Calculated properties

formula & system & functional & remark & shortest Co-Co distance in the cluster [angstrom] & shortest interatomic distance to H in the surface [angstrom] & sum of the Bader charges of the cluster atoms [e] & sum of the Hirshfeld spin moments of the cluster atoms [Bohr magnetons] & cluster–support adhesion energy, E_adh (gas-phase cluster fixed in the adsorbed geometry as reference, positive for binding) [eV] \\
\hline
Co_3/β-Si3N4(0001) (6.0 Si-H nm⁻², 6.0 NH nm⁻²) & lowest-energy isomer located, incl. any surface reaction & r²SCAN+rVV10 & it reacts with the surface, and a lower structure may well be missing & 2.30 & 1.57 & 0.96 & 3.3 & 4.45 \\